Calculated properties

Q: What does PBEsol give for BRe (Pnma)?
A: The density of states within about 0.2 eV of the Fermi level is 0.501 states/eV per atom.

Task: estimate the HISS+SOC result for Mg2Si2Sr (I4/mmm) (lattice fixed to that of BaMg2Si2).
Answer: density of states within about 0.2 eV of the Fermi level 0.149 states/eV per atom

Task: estimate the PET-OMat-S (machine-learned potential) result for PdPtSr4 (C2/m) (lattice fixed to that of Ba4PtPd) (remark: without LO-TO splitting).
Answer: highest zone-center phonon frequency 158 cm-1

Q: What does HSE06 give for NbPd2 (Immm)?
A: The density of states within about 0.2 eV of the Fermi level is 0.488 states/eV per atom and the mean Fermi velocity is 6.756 10⁵ m/s.

Task: estimate the r2SCAN result for CaGeO6Y2 (R-3).
Answer: volume 13 Å³/atom

Q: What does evGW@r2SCAN give for O3SiZn (R3c)?
A: The calculated band gap is 7.1 eV.

Q: What does PBE0 give for CsLi2RbS4Sn2 (Cm) (remark: doubtful: it relaxed to a cell whose proportions differ from the given one's by over 8%)?
A: The volume is 30 Å³/atom.

Q: What does r2SCAN give for Ca2MgSbBi (Cmc21)?
A: The lowest optical phonon at the zone centre (negative if imaginary) is 48.89 cm⁻¹, the mean lattice thermal conductivity at 300 K is 1.211 W/(m K) and the mean lattice thermal conductivity at 300 K with a single isotope of each element is 1.223 W/(m K).

Q: What does r2SCAN give for CdPb2Sn2Te5 (P3m1)?
A: The formation energy is -0.4 eV/atom.

Task: estimate the MACE-MPA-0 (machine-learned potential) result for La2SbSe (C2/m).
Answer: volume 32 Å³/atom

Q: What does r2SCAN give for ZnCd3SeTe3 (Pmm2) (remark: without LO-TO splitting)?
A: The highest zone-center phonon frequency is 184 cm-1.

Task: estimate the r2SCAN+rVV10 result for BLaPtRh2 (P4/mmm).
Answer: density of states within about 0.4 eV of the Fermi level 0.205 states/eV per atom